Simulation summary

| Compound | Symmetry | System | Theory | Remark | E_form [eV] |
|---|---|---|---|---|---|
| La1 O5 Ti1 Y1 | P1, triclinic | neutral titanium on the lanthanum site, 32-site supercell, all Δμ = 0 relative to the elemental phases | HSE06 | - | 0.96 |
| C2 In1 S1 Zr4 | P-6m2, hexagonal | neutral vacancy on the sulfur sublattice, 32-site supercell, all Δμ = 0 relative to the elemental phases | PBEsol | - | 4.38 |
| ordered Sn0.2Si0.8C | Cm, monoclinic | neutral native tin interstitial, 30-site supercell, all Δμ = 0 relative to the elemental phases | MACE-MPA-0 (machine-learned potential) | - | 10.06 |
| W3Mo5 | Im-3m | neutral Mo vacancy (next to 8 Mo), 32-atom cell, W-rich | HSE06 | doubtful: it includes the strain energy of another functional's geometry | 3.95 |
| ScZnRhO4 | Imma | neutral Zn-on-Sc antisite, 28-atom cell, from the pure elements | LDA | doubtful: it includes the strain energy of another functional's geometry | 6.08 |
| Cd2 O7 P2 | P-1, triclinic | neutral vacancy on the oxygen sublattice (site 1 of 7), 44-site supercell, all Δμ = 0 relative to the elemental phases | PBEsol | - | 3.95 |
| Ru5 Ta4 Zn1 | P4/mmm, tetragonal | neutral vacancy on the zinc sublattice, 40-site supercell, all Δμ = 0 relative to the elemental phases | r2SCAN | - | 1.87 |
| Pt1 S4 Ti1 | P-3m1, trigonal | neutral titanium on the platinum site, 36-site supercell, all Δμ = 0 relative to the elemental phases | r2SCAN+D3(BJ) | - | -2.65 |
| As1 Ba2 Hg1 Sb1 | P-1, triclinic | neutral vacancy on the barium sublattice (3-fold site), 30-site supercell, all Δμ = 0 relative to the elemental phases | optB88-vdW | doubtful: it includes the strain energy of another functional's geometry | 4.31 |
| Al1 Ba1 O6 Ti2 | Cm, monoclinic | neutral vacancy on the titanium sublattice (6-fold site), 30-site supercell, all Δμ = 0 relative to the elemental phases | SevenNet-0 (machine-learned potential) | doubtful: the cell, or its vacuum, may be too small for this result | 4.43 |
| Au1 Zn1 Zr2 | I4/mmm, tetragonal | neutral native zirconium interstitial, 32-site supercell, all Δμ = 0 relative to the elemental phases | r2SCAN+SOC | doubtful: it includes the strain energy of another functional's geometry | 2.35 |
| TiMo3Se3Te5 | P1 | neutral Ti-on-Mo antisite (next to 1 Se and 5 Te), 24-atom cell, from the pure elements | rVV10 | doubtful: it relaxed to a cell whose proportions differ from the given one's by over 8% | -0.53 |
| Ag1 Co3 Nb2 | Ama2, orthorhombic | neutral silver on the cobalt site (site 1 of 3), 36-site supercell, all Δμ = 0 relative to the elemental phases | HSE06 | doubtful: it includes the strain energy of another functional's geometry | 0.68 |
| Mg2In9Ga | P4/mmm | neutral In interstitial, 24-atom cell, from the pure elements | AM05 | doubtful: it includes the strain energy of another functional's geometry | 0.34 |
| Zr2NbPd | P4/mmm | neutral Zr-on-Pd antisite, 32-atom cell, from the pure elements | PET-OMAD-S (machine-learned potential) | - | 1.97 |
| Al1 Co2 Cu12 Pt1 | C2/m, monoclinic | neutral aluminum on the cobalt site, 32-site supercell, all Δμ = 0 relative to the elemental phases | r2SCAN | doubtful | -1.24 |
| Y2Ir4GeSi3 | P-4m2 | neutral Si interstitial, 30-atom cell, from the pure elements | r2SCAN+SOC | - | 2.30 |
| Ag15 In1 Sn4 | P4/mmm, tetragonal | neutral native indium interstitial, 40-site supercell, all Δμ = 0 relative to the elemental phases | r2SCAN | doubtful: the cell, or its vacuum, may be too small for this result | 2.15 |
| Bi1 Sb1 Sc2 Te6 | Cm, monoclinic | neutral native scandium interstitial, 30-site supercell, all Δμ = 0 relative to the elemental phases | SCAN+rVV10 | doubtful: it includes the strain energy of another functional's geometry | -1.56 |
| Mg2GaAl3O8 | R3m | neutral Mg-on-Al antisite, 56-atom cell, from the pure elements | HSE06 | doubtful: it includes the strain energy of another functional's geometry | 4.43 |
| As1 Au1 Sr1 | P6_3/mmc, hexagonal | neutral copper interstitial, 24-site supercell, all Δμ = 0 relative to the elemental phases | PBEsol | - | 2.04 |
| As2 Cd1 Cs2 Sr1 | P-4m2, tetragonal | neutral argon interstitial, 48-site supercell, all Δμ = 0 relative to the elemental phases | HSE06 | - | 1.15 |
| PVS4 | P-1 | neutral V vacancy, 36-atom cell, from the pure elements | SevenNet-l3i5 (machine-learned potential) | doubtful: it includes the strain energy of another functional's geometry | 3.99 |
| ScRh2NiB | P4/mmm | neutral Sc vacancy, 30-atom cell, from the pure elements | HSE06 | doubtful: it includes the strain energy of another functional's geometry | 6.32 |